First-principles data

Ga23TaB8N32 [P1, triclinic]; hybrid DFT (HSE06); magnetic moment 0.03 μB per atom